{"compound": "GeBi2Te4", "space_group": "R-3m", "system": "Bi-site Mg, site fraction 1/8", "method": "r2SCAN+rVV10", "a-axis length [angstrom]": 4.300, "c-axis lattice parameter [angstrom]": 41.54, "avg. dopant–NN distance (6 neighbors) [angstrom]": 3.016, "relative change in volume per atom [%]": -2.601}
{"compound": "AgSn2Bi", "space_group": "P21/m", "system": "In substituting for Sn, 1 in 12", "method": "r2SCAN", "energy of substitution [eV]": -0.19}